[rev-vdW-DF2] Al(N(CH3)2)2(EtCp) adsorbed on Al-terminated RuAl(100): d_Al–N of the adsorbed species = 1.95 Å, d_C–N of the adsorbed species = 1.48 Å
[rev-vdW-DF2] adsorbed [Al(N(CH₃)₂)2(acac)] on the aluminum/nickel-terminated (110) surface of NiAl, acac: acetylacetonate: d_Al–N of the adsorbed species = 1.98 Å, d_C–N of the adsorbed species = 1.48 Å